compound & case & functional & remark & result \\
\hline
Si(100)-(2×1) with F-saturated dimers (1 F on each dimer Si) & one impact of a neutral 50 eV Ar atom, incident at 75° from the normal, on a line that passes 1.24 Å from F 1.5 Å above the top and 0.74 Å from F 1.5 Å above the top, slab at 0 K, depths below the host's highest atom, negative above it & r²SCAN molecular dynamics & one trajectory, not a mean & E$_k$(projectile) at t = 0.8 fs 50.02 eV; E$_k$(projectile) at t = 5 fs 49.97 eV; E$_k$(projectile) at t = 9.2 fs 49.80 eV; E$_k$(projectile) at t = 13.4 fs 49.56 eV; E$_k$(projectile) at t = 17.6 fs 49.57 eV; E$_k$(projectile) at t = 21.8 fs 49.77 eV \\
reconstructed a-SiO$_2$ surface with F & one impact of a neutral 5 eV Cl atom, incident along the normal, on a line that passes 0.56 Å from F 1.4 Å below the top and 0.92 Å from Si 2.3 Å below the top, slab at 0 K, depths below the host's highest atom, negative above it & r²SCAN molecular dynamics & the total energy wasn't well conserved; one trajectory, not a mean; a learned potential made the glass & E$_k$(projectile) at t = 124.2 fs 0.14 eV; E$_k$(projectile) at t = 166.2 fs 0.15 eV; E$_k$(projectile) at t = 250.2 fs 0.55 eV; E$_k$(projectile) at t = 280.2 fs 1.18 eV; E$_k$(projectile) at t = 304.2 fs 1.23 eV; E$_k$(projectile) at t = 352.2 fs 1.21 eV \\